Relaxed structures from a DFT study of an O vacancy near the interface of Al2O3 on cation-terminated In0.5Ga0.5As(001)

They can include metastable forms and reference structures, such as a clean host or a free molecule. Learned potentials proposed many of the starting structures, and made any amorphous part.

A reaction's end (Al58As48Ga28H4In28O97), relaxed in r2SCAN:
263
Lattice="11.849 0 0 0 11.7451 0 0.4268 0.5867 31.418" pbc="T T T"
In 6.55 5.636 0.029
In 0.468 0.131 0.061
Ga 9.114 3.146 0.104
O 7.888 10.612 0.122
Ga 2.672 3.332 0.239
In 11.449 6.614 0.275
In 6.146 0.082 0.445
Ga 8.988 9.293 0.843
Ga 2.92 9.199 0.867
As 4.388 4.77 1.507
As 7.653 1.834 1.652
As 10.264 4.733 1.661
As 7.54 7.494 1.74
As 1.683 1.695 1.82
As 1.556 7.496 1.829
As 10.552 10.806 1.878
As 4.433 10.665 2.004
In 0.055 3.244 3.12
In 5.926 3.296 3.067
Ga 9.025 0.393 3.218
Ga 3.112 6.111 3.184
Ga 8.888 6.104 3.237
In 6.005 8.991 3.276
In 0.085 9.144 3.309
Ga 3.01 0.381 3.388
As 1.691 4.67 4.624
As 7.637 10.573 4.613
As 4.46 1.835 4.706
As 10.307 1.871 4.706
As 7.518 4.663 4.679
As 4.335 7.626 4.722
As 10.294 7.608 4.66
As 1.685 10.582 4.78
In 6.034 0.28 6.115
Ga 3.038 3.254 6.146
In 0.091 6.164 6.097
Ga 8.957 9.11 6.119
In 11.887 0.344 6.154
Ga 8.917 3.265 6.169
In 5.974 6.169 6.16
Ga 3.023 9.116 6.214
As 1.665 1.798 7.612
As 7.579 1.771 7.621
As 4.375 4.711 7.629
As 10.311 4.736 7.592
As 1.636 7.638 7.623
As 7.576 7.669 7.598
As 4.409 10.601 7.615
As 10.298 10.585 7.597
Ga 3.027 0.32 9.067
Ga 8.945 0.305 9.07
In 5.979 3.242 9.091
In 11.901 3.266 9.07
Ga 3.005 6.175 9.07
Ga 8.951 6.204 9.054
In 5.978 9.122 9.087
In 11.88 9.118 9.078
As 10.306 1.788 10.524
As 1.635 4.744 10.546
As 7.583 4.747 10.527
As 4.371 7.627 10.524
As 1.633 10.605 10.517
As 7.571 10.598 10.538
As 4.377 1.781 10.555
As 10.303 7.636 10.559
Ga 2.977 9.091 11.939
In 6.015 0.348 12.024
In 11.906 0.341 12.008
Ga 2.996 3.266 11.983
Ga 8.956 3.281 11.977
In 5.973 6.189 12.024
Ga 8.906 9.102 11.984
In 11.908 6.192 12.064
As 4.353 10.553 13.348
As 10.248 10.609 13.397
As 1.623 1.854 13.472
As 7.593 1.877 13.471
As 4.363 4.704 13.47
As 10.321 4.688 13.511
As 1.636 7.71 13.514
As 7.557 7.657 13.498
Ga 3.034 0.305 14.757
Ga 8.946 0.35 14.869
Ga 3.001 6.172 14.915
Ga 8.959 6.178 14.947
In 11.752 9.14 14.92
In 5.932 9.185 14.896
In 5.941 3.264 14.993
In 11.898 3.265 15.077
As 1.577 10.719 16.223
As 4.475 1.527 16.314
As 7.427 10.812 16.298
As 4.465 7.572 16.371
As 10.338 7.575 16.431
As 10.356 1.619 16.481
As 7.658 4.597 16.471
As 1.73 4.746 16.486
Ga 2.814 8.994 17.398
Ga 8.738 9.125 17.425
Ga 3.064 2.956 17.633
In 6.405 6.446 17.775
In 0.416 0.549 18.023
Ga 8.864 2.856 17.979
In 0.277 6.146 18.17
O 1.455 7.949 18.202
In 6.074 0.434 18.253
O 7.359 8.181 18.337
O 1.618 2.188 18.609
O 7.869 1.499 18.898
O 4.353 3.333 18.952
H 9.614 3.732 19.012
O 2.819 9.977 19.093
O 8.807 10.093 19.125
H 10.743 6.228 19.216
O 3.51 6.062 19.517
O 4.337 0.694 19.581
Al 1.373 8.979 19.61
Al 7.234 9.288 19.724
O 5.745 10.244 19.667
Al 4.665 4.832 19.79
O 6.173 5.803 19.789
O 0.907 4.736 19.934
O 11.748 11.601 19.946
O 11.502 9.105 19.988
Al 1.229 3.032 20.114
Al 10.222 10.578 20.133
Al 4.062 10.775 20.124
Al 4.423 2.227 20.579
Al 8.078 1.46 20.717
O 11.534 2.476 20.783
O 6.327 2.177 20.886
Al 3.207 6.832 20.995
O 2.239 8.271 20.982
O 9.661 0.488 21.066
O 2.681 2.912 21.131
H 12.007 7.045 21.2
O 7.261 8.218 21.178
Al 6.283 6.704 21.348
O 4.839 4.018 21.378
Al 0.596 5.533 21.426
O 8.628 3.084 21.474
O 9.622 9.637 21.532
Al 11.494 0.81 21.591
Al 11.029 8.434 21.587
O 3.224 10.6 21.782
Al 10.358 3.276 21.909
Al 6.773 3.677 21.894
O 7.427 11.903 21.889
O 4.651 6.971 21.991
O 2.296 5.705 22.089
O 4.376 1.148 22.163
O 10.989 4.917 22.234
O 1.303 0.905 22.377
O 6.999 5.431 22.36
Al 3.172 4.065 22.46
O 9.886 7.411 22.508
Al 8.473 8.582 22.531
Al 2.219 9.25 22.491
Al 6.062 1.063 22.585
O 0.411 9.11 22.663
Al 9.055 11.452 22.78
Al 2.929 12.093 22.829
O 10.931 11.462 23.04
O 11.074 2.341 23.237
O 6.591 2.678 23.339
Al 10.31 6.025 23.502
O 1.634 3.77 23.581
O 4.24 4.737 23.711
O 2.955 8.123 23.656
O 8.558 9.975 23.714
Al 1.085 2.068 23.767
Al 3.834 6.543 23.784
O 8.9 1.152 23.918
O 7.607 7.689 23.853
Al 11.915 10.335 23.918
Al 7.31 5.979 24.05
O 1.913 10.398 24.111
O 2.851 1.346 24.331
O 8.988 5.18 24.253
O 11.8 6.367 24.423
O 6.237 12.185 24.355
Al 7.398 1.756 24.579
Al 1.223 5.106 24.737
O 5.298 6.783 24.755
Al 10.361 1.67 24.874
Al 8.195 8.942 25.126
Al 2.478 9.004 25.119
O 12.14 1.409 25.205
Al 5.084 4.691 25.27
O 6.846 4.787 25.269
O 2.676 5.926 25.252
O 11.067 9.59 25.265
O 6.375 9.537 25.408
O 9.515 7.577 25.548
Al 8.576 4.131 25.713
Al 11.45 7.794 25.703
O 10.281 3.349 25.767
Al 6.106 11.227 25.841
Al 3.73 1.494 25.871
Al 5.431 8.142 25.902
O 4.663 3.053 25.979
O 7.873 2.506 26.051
O 1.295 8.327 26.204
O 9.782 0.497 26.263
O 1.068 4.297 26.31
O 3.779 8.754 26.254
O 4.601 11.823 26.514
O 8.617 9.697 26.717
Al 10.306 10.514 26.722
Al 0.774 1.054 26.835
O 4.565 5.376 26.935
Al 2.656 5.106 27.027
O 11.184 6.58 27.042
O 2.426 1.507 27.109
Al 11.443 3.668 27.088
Al 9.418 6.653 27.051
O 6.603 7.465 27.094
O 12.134 11.183 27.079
O 6.971 12.048 27.198
O 8.781 5.033 27.256
Al 8.489 1.268 27.355
Al 2.637 8.098 27.619
Al 4.892 3.671 27.749
O 11.576 2.07 27.86
O 1.947 6.455 27.981
Al 7.652 8.826 28.051
O 3.134 3.815 28.217
Al 5.63 6.337 28.154
O 10.848 9.457 28.223
Al 5.441 12.111 28.345
Al 12.137 6.21 28.45
O 4.19 7.558 28.447
O 4.943 2.096 28.473
O 8.84 2.656 28.532
O 6.31 4.614 28.483
O 8.897 7.459 28.465
O 6.083 9.708 28.455
Al 12.235 10.424 28.636
Al 8.055 4.217 28.724
O 11.768 4.5 28.681
O 1.981 9.524 28.7
Al 3.106 1.959 28.752
O 9.257 12.036 28.802
O 3.733 11.902 29.126
Al 10.566 1.421 29.218
Al 10.017 8.473 29.467
Al 5.218 8.572 29.454
O 8.458 9.493 29.534
O 11.457 7.187 29.68
O 11.756 11.783 29.725
O 6.225 7.125 29.756
Al 3.047 10.482 29.766
Al 8.089 11.155 29.781
O 6.538 12.033 29.821
O 1.739 2.137 29.908
Al 0.655 3.541 30.015
O 8.355 4.754 30.434
O 10.907 2.685 30.564
O 4.201 9.398 30.6
H 4.14 3.264 30.692
O 1.5 4.667 31.055
O 10.478 8.818 31.186
O 2.15 10.8 31.243

A reaction's end (Al58As48Ga28H2In28O97), relaxed in r2SCAN:
261
Lattice="11.849 0 0 0 11.7451 0 0.4268 0.5867 31.418" pbc="T T T"
In 6.54 5.631 0.023
In 0.47 0.119 0.061
Ga 9.109 3.136 0.102
O 7.891 10.606 0.128
Ga 2.673 3.312 0.24
In 11.443 6.613 0.277
In 6.147 0.073 0.452
Ga 8.988 9.286 0.849
Ga 2.922 9.183 0.865
As 4.397 4.747 1.517
As 7.664 1.818 1.663
As 10.273 4.718 1.663
As 7.551 7.475 1.747
As 1.695 1.673 1.828
As 1.564 7.477 1.833
As 10.563 10.787 1.888
As 4.442 10.642 2.009
In 0.069 3.228 3.122
In 5.941 3.279 3.08
Ga 9.039 0.375 3.228
Ga 3.125 6.092 3.189
Ga 8.903 6.084 3.244
In 6.02 8.973 3.284
In 0.101 9.125 3.32
Ga 3.026 0.359 3.397
As 1.712 4.645 4.635
As 7.658 10.549 4.627
As 4.482 1.809 4.721
As 10.33 1.849 4.716
As 7.541 4.639 4.695
As 4.356 7.602 4.733
As 10.317 7.581 4.677
As 1.707 10.558 4.795
In 6.059 0.256 6.133
In 0.119 6.137 6.117
Ga 8.981 9.084 6.133
In 11.911 0.322 6.166
Ga 3.061 3.229 6.16
Ga 8.944 3.239 6.184
In 5.999 6.148 6.172
Ga 3.051 9.091 6.229
As 7.614 1.738 7.644
As 1.694 1.768 7.63
As 4.406 4.684 7.645
As 10.347 4.697 7.616
As 1.674 7.609 7.643
As 7.606 7.64 7.619
As 4.444 10.568 7.638
As 10.329 10.556 7.614
Ga 3.059 0.29 9.084
Ga 8.982 0.27 9.098
In 6.015 3.218 9.104
In 11.931 3.223 9.104
Ga 3.048 6.149 9.094
Ga 8.991 6.172 9.069
In 6.015 9.091 9.118
In 11.915 9.089 9.092
As 7.633 4.711 10.544
As 1.671 10.569 10.538
As 10.35 1.731 10.573
As 4.416 1.753 10.567
As 1.668 4.719 10.564
As 4.423 7.588 10.567
As 10.345 7.603 10.577
As 7.622 10.554 10.576
In 6.055 0.319 12.034
Ga 3.038 3.245 11.988
Ga 8.996 3.243 12.005
Ga 3.014 9.061 11.962
Ga 8.969 9.059 12.027
In 11.944 0.268 12.065
In 6.057 6.16 12.062
In 11.944 6.162 12.089
As 4.401 10.52 13.359
As 1.665 1.833 13.473
As 7.639 1.83 13.495
As 4.428 4.668 13.473
As 10.363 4.653 13.543
As 1.673 7.674 13.547
As 10.321 10.506 13.495
As 7.656 7.607 13.568
Ga 3.076 0.287 14.745
Ga 9 0.307 14.894
Ga 3.076 6.148 14.904
In 6.003 9.162 14.896
In 5.971 3.209 15.009
Ga 9.021 6.086 15.05
In 11.938 3.223 15.095
In 11.818 9.027 15.069
As 1.611 10.742 16.226
As 4.506 1.477 16.33
As 7.478 10.78 16.318
As 1.812 4.707 16.443
As 4.509 7.581 16.368
As 10.378 1.603 16.504
As 7.65 4.559 16.519
As 10.389 7.449 16.66
Ga 2.921 9.083 17.392
Ga 8.769 9.111 17.495
Ga 3.087 2.917 17.63
In 6.417 6.453 17.788
Ga 8.883 2.845 18.003
In 0.426 0.533 18.053
O 1.546 8.032 18.141
In 0.551 6.179 18.222
In 6.097 0.418 18.285
O 7.373 8.177 18.378
O 1.607 2.197 18.593
O 7.879 1.501 18.917
O 4.361 3.343 18.934
H 9.647 3.737 19.015
O 2.851 10.034 19.091
O 8.794 10.127 19.14
O 3.405 6.032 19.499
O 4.342 0.72 19.59
Al 1.397 9.02 19.578
O 5.758 10.275 19.678
O 0.698 4.726 19.807
Al 4.613 4.847 19.782
O 6.102 5.842 19.785
Al 7.239 9.301 19.757
O 11.52 9.151 19.887
O 11.74 11.632 19.974
Al 1.165 3.048 20.085
Al 10.237 10.566 20.152
Al 4.073 10.808 20.151
Al 4.403 2.261 20.577
Al 8.065 1.466 20.738
O 11.496 2.471 20.775
O 6.312 2.193 20.889
O 2.259 8.313 20.948
Al 3.131 6.818 20.988
O 9.633 0.466 21.093
O 2.627 2.966 21.08
Al 0.415 5.754 21.222
O 7.23 8.221 21.195
O 4.802 4.028 21.363
Al 6.236 6.72 21.358
Al 11.061 8.287 21.442
O 8.614 3.089 21.48
O 9.651 9.53 21.468
Al 11.472 0.824 21.616
O 3.227 10.615 21.798
Al 10.35 3.289 21.907
Al 6.747 3.689 21.894
O 7.395 11.922 21.909
O 2.155 5.695 21.997
O 4.588 6.951 21.974
O 4.341 1.193 22.16
O 10.984 4.921 22.2
O 1.291 0.923 22.376
Al 3.075 4.108 22.433
O 6.97 5.441 22.35
O 9.888 7.371 22.51
Al 8.508 8.56 22.514
Al 2.191 9.254 22.478
Al 6.028 1.089 22.591
O 0.38 9.064 22.576
Al 9.024 11.484 22.805
Al 2.912 12.105 22.823
O 10.904 11.451 23.044
O 11.055 2.328 23.229
O 6.562 2.697 23.344
Al 10.315 5.993 23.491
O 1.636 3.75 23.61
O 2.92 8.115 23.641
O 4.187 4.759 23.682
O 8.565 9.97 23.685
Al 1.075 2.063 23.78
Al 3.822 6.562 23.79
O 7.608 7.689 23.842
O 8.873 1.171 23.936
Al 11.851 10.252 23.855
Al 7.314 5.98 24.04
O 1.841 10.355 24.084
O 8.978 5.164 24.246
O 2.832 1.3 24.35
O 6.206 0.458 24.361
O 11.773 6.351 24.449
Al 7.365 1.776 24.59
Al 1.21 5.104 24.727
O 5.286 6.798 24.744
Al 10.346 1.677 24.883
Al 8.188 8.939 25.11
Al 2.434 8.989 25.107
O 12.122 1.44 25.221
Al 5.056 4.683 25.24
O 11.041 9.558 25.249
O 6.822 4.789 25.25
O 2.657 5.937 25.252
O 6.367 9.541 25.396
O 9.484 7.567 25.564
Al 8.557 4.133 25.714
Al 11.421 7.768 25.707
O 10.262 3.35 25.777
Al 6.097 11.228 25.842
Al 3.719 1.476 25.877
Al 5.413 8.152 25.897
O 4.645 3.044 25.96
O 7.849 2.513 26.064
O 1.267 8.313 26.211
O 3.751 8.756 26.233
O 9.771 0.495 26.263
O 1.057 4.301 26.311
O 4.594 11.811 26.528
O 8.604 9.7 26.705
Al 10.299 10.506 26.707
Al 0.763 1.047 26.836
O 4.552 5.367 26.917
Al 2.641 5.104 27.022
O 2.417 1.493 27.117
Al 11.439 3.663 27.088
Al 9.392 6.647 27.062
O 11.157 6.566 27.056
O 6.586 7.471 27.09
O 12.117 11.174 27.067
O 6.966 12.045 27.2
O 8.748 5.031 27.26
Al 8.481 1.267 27.358
Al 2.619 8.093 27.607
Al 4.88 3.665 27.732
O 11.57 2.066 27.866
O 1.935 6.45 27.986
Al 7.641 8.832 28.042
Al 5.615 6.331 28.139
O 3.126 3.808 28.211
O 10.835 9.45 28.217
Al 5.435 12.102 28.348
O 4.179 7.558 28.426
O 4.935 2.09 28.46
O 8.827 2.653 28.538
O 6.291 4.61 28.479
Al 12.125 6.203 28.452
O 8.876 7.457 28.475
O 6.069 9.71 28.451
Al 12.224 10.415 28.625
Al 8.035 4.209 28.725
O 11.764 4.491 28.687
O 1.972 9.522 28.696
Al 3.102 1.953 28.752
O 9.253 12.036 28.807
O 3.73 11.899 29.14
Al 10.565 1.413 29.221
Al 5.206 8.565 29.442
Al 10.004 8.471 29.465
O 8.447 9.495 29.53
O 11.446 7.18 29.685
O 11.757 11.773 29.723
O 6.202 7.114 29.754
Al 3.038 10.475 29.765
Al 8.088 11.156 29.785
O 6.535 12.031 29.828
O 1.739 2.13 29.915
Al 0.653 3.533 30.018
O 8.342 4.743 30.438
O 10.905 2.675 30.569
O 4.192 9.385 30.594
H 4.145 3.256 30.691
O 1.501 4.65 31.067
O 10.472 8.816 31.184
O 2.149 10.786 31.25

A reaction's end (Al58As48Ga28H4In28O97), relaxed in HSE06:
263
Lattice="11.849 0 0 0 11.7451 0 0.4268 0.5867 31.418" pbc="T T T"
In 6.511 5.635 0.032
In 0.49 0.108 0.074
Ga 9.086 3.132 0.084
O 7.869 10.589 0.126
Ga 2.663 3.301 0.237
In 11.418 6.612 0.278
In 6.144 0.056 0.462
Ga 8.967 9.273 0.841
Ga 2.923 9.171 0.852
As 4.399 4.726 1.527
As 7.656 1.807 1.664
As 10.267 4.704 1.659
As 1.692 1.667 1.837
As 1.551 7.472 1.827
As 7.538 7.46 1.758
As 10.559 10.769 1.881
As 4.445 10.622 2.017
In 0.061 3.221 3.123
In 5.945 3.265 3.087
Ga 9.039 0.364 3.224
Ga 3.118 6.083 3.185
Ga 8.903 6.07 3.247
In 6.018 8.96 3.295
In 0.096 9.116 3.319
Ga 3.027 0.346 3.4
As 1.705 4.635 4.634
As 7.655 10.538 4.63
As 4.487 1.796 4.725
As 10.335 1.834 4.717
As 7.539 4.626 4.7
As 4.357 7.585 4.736
As 10.322 7.569 4.68
As 1.701 10.545 4.797
In 6.061 0.244 6.136
In 0.121 6.125 6.118
Ga 8.982 9.072 6.136
In 11.912 0.31 6.168
Ga 3.06 3.218 6.16
Ga 8.946 3.224 6.188
In 5.999 6.135 6.175
Ga 3.05 9.077 6.23
As 7.613 1.724 7.648
As 1.691 1.755 7.633
As 4.412 4.671 7.647
As 10.356 4.683 7.618
As 1.672 7.594 7.648
As 7.604 7.625 7.621
As 10.336 10.543 7.618
As 4.451 10.554 7.639
Ga 3.063 0.277 9.084
Ga 8.985 0.256 9.103
In 6.017 3.204 9.105
In 11.935 3.21 9.107
Ga 3.053 6.136 9.1
Ga 8.995 6.158 9.069
In 6.019 9.079 9.118
In 11.919 9.076 9.094
As 7.634 4.694 10.545
As 1.673 10.553 10.539
As 4.425 1.737 10.568
As 10.359 1.718 10.577
As 1.67 4.704 10.57
As 4.436 7.575 10.573
As 10.354 7.589 10.578
As 7.621 10.538 10.582
In 6.058 0.304 12.037
Ga 3.045 3.228 11.992
Ga 8.998 3.227 12.008
Ga 3.022 9.049 11.966
Ga 8.974 9.041 12.03
In 11.952 0.252 12.063
In 6.071 6.147 12.062
In 11.952 6.152 12.089
As 4.412 10.507 13.37
As 1.671 1.809 13.477
As 7.639 1.811 13.5
As 10.371 4.644 13.541
As 4.448 4.652 13.47
As 10.333 10.49 13.492
As 7.662 7.589 13.578
As 1.676 7.664 13.55
Ga 3.082 12.012 14.763
Ga 9.003 0.281 14.892
Ga 3.099 6.142 14.893
In 6.013 9.149 14.902
In 5.981 3.197 15.015
In 11.933 3.2 15.076
Ga 9.037 6.072 15.064
In 11.825 9.021 15.071
As 1.604 10.734 16.25
As 4.522 1.464 16.343
As 7.486 10.757 16.329
As 1.837 4.663 16.404
As 4.519 7.571 16.374
As 10.383 1.587 16.492
As 7.654 4.55 16.528
As 10.421 7.433 16.668
Ga 2.923 9.069 17.407
Ga 8.783 9.089 17.513
Ga 3.094 2.896 17.65
In 6.425 6.443 17.803
Ga 8.873 2.807 17.997
In 0.42 0.547 18.064
In 0.624 6.142 18.168
O 1.557 8.008 18.164
In 6.099 0.398 18.294
O 7.37 8.172 18.382
O 1.589 2.22 18.601
O 7.862 1.483 18.928
O 4.356 3.342 18.949
H 9.665 3.673 19.013
O 2.86 10.018 19.099
O 8.803 10.108 19.149
O 3.377 6.015 19.52
O 4.349 0.717 19.599
Al 1.405 9.001 19.596
H 9.073 5.613 19.672
O 5.765 10.279 19.679
O 0.661 4.769 19.802
Al 4.594 4.843 19.803
O 6.072 5.849 19.787
H 9.104 6.353 19.764
Al 7.241 9.295 19.761
O 11.537 9.162 19.899
O 11.72 11.65 19.968
Al 1.152 3.086 20.09
Al 10.245 10.555 20.167
Al 4.075 10.807 20.159
Al 4.404 2.262 20.589
Al 8.062 1.468 20.752
O 11.497 2.486 20.786
O 6.311 2.196 20.899
Al 3.121 6.81 21.008
O 2.279 8.319 20.961
O 9.628 0.465 21.103
O 2.617 2.99 21.08
Al 0.392 5.792 21.24
O 7.226 8.216 21.198
O 4.802 4.022 21.376
Al 6.229 6.716 21.363
O 8.614 3.09 21.481
Al 11.082 8.267 21.454
O 9.66 9.51 21.468
Al 11.468 0.832 21.62
O 3.228 10.625 21.803
Al 10.347 3.292 21.92
Al 6.741 3.687 21.903
O 7.396 11.933 21.924
O 2.146 5.695 22.015
O 4.584 6.945 21.979
O 4.34 1.199 22.169
O 10.976 4.92 22.215
O 1.289 0.931 22.382
Al 3.063 4.116 22.445
O 6.97 5.44 22.351
O 9.886 7.376 22.532
Al 8.512 8.556 22.518
Al 2.196 9.262 22.484
Al 6.028 1.096 22.602
O 0.391 9.072 22.582
Al 9.029 11.488 22.81
Al 2.908 12.113 22.83
O 10.909 11.449 23.037
O 11.051 2.329 23.238
O 6.571 2.695 23.349
Al 10.314 5.997 23.503
O 1.634 3.75 23.623
O 2.924 8.121 23.643
O 4.181 4.768 23.687
O 8.565 9.969 23.678
Al 1.068 2.067 23.783
Al 3.816 6.566 23.794
O 7.599 7.692 23.848
O 8.884 1.164 23.948
Al 11.856 10.255 23.852
Al 7.324 5.98 24.038
O 1.846 10.359 24.085
O 8.977 5.169 24.258
O 6.212 0.464 24.373
O 2.829 1.301 24.358
O 11.77 6.353 24.46
Al 7.377 1.774 24.588
Al 1.208 5.11 24.731
O 5.27 6.805 24.758
Al 10.342 1.692 24.903
Al 8.188 8.946 25.108
Al 2.433 8.991 25.105
O 12.117 1.458 25.229
Al 5.049 4.711 25.247
O 6.816 4.801 25.249
O 2.652 5.94 25.255
O 11.049 9.57 25.251
O 6.368 9.556 25.41
O 9.486 7.579 25.564
Al 8.551 4.145 25.728
Al 11.419 7.777 25.708
O 10.259 3.364 25.795
Al 3.719 1.496 25.883
Al 5.412 8.164 25.901
Al 6.105 11.243 25.861
O 4.63 3.071 25.967
O 7.856 2.521 26.051
O 1.268 8.321 26.21
O 3.749 8.771 26.23
O 9.774 0.512 26.286
O 1.05 4.317 26.318
O 4.608 11.845 26.54
O 8.611 9.713 26.697
Al 10.303 10.518 26.703
Al 0.763 1.063 26.837
O 4.54 5.386 26.924
Al 2.633 5.118 27.022
O 2.416 1.504 27.121
Al 11.439 3.675 27.098
O 11.151 6.584 27.062
Al 9.388 6.665 27.063
O 6.582 7.485 27.096
O 12.118 11.192 27.067
O 6.974 12.062 27.219
O 8.731 5.058 27.263
Al 8.482 1.3 27.375
Al 2.621 8.106 27.601
Al 4.863 3.689 27.733
O 11.575 2.078 27.877
O 1.935 6.466 27.986
Al 7.649 8.851 28.037
Al 5.606 6.35 28.14
O 3.113 3.825 28.213
O 10.844 9.466 28.214
O 4.179 7.578 28.42
Al 5.437 12.142 28.354
O 4.926 2.119 28.469
O 8.764 2.689 28.529
O 6.267 4.637 28.484
Al 12.125 6.216 28.451
O 8.876 7.477 28.474
O 6.087 9.717 28.462
Al 0.389 10.421 28.613
Al 8.005 4.239 28.727
O 11.765 4.505 28.692
O 1.984 9.541 28.686
Al 3.097 1.971 28.754
O 9.256 12.081 28.839
O 3.736 11.919 29.139
Al 10.614 1.388 29.238
Al 5.212 8.575 29.435
Al 10.008 8.487 29.457
O 8.466 9.525 29.51
O 11.459 7.197 29.686
O 11.784 11.766 29.729
O 6.185 7.119 29.766
Al 3.05 10.49 29.756
Al 8.079 11.176 29.779
O 6.529 12.053 29.839
O 1.733 2.133 29.919
Al 0.647 3.535 30.019
O 8.312 4.756 30.449
O 10.894 2.678 30.56
O 4.194 9.393 30.584
H 4.142 3.247 30.689
O 1.493 4.638 31.077
O 10.448 8.797 31.186
O 2.166 10.792 31.244
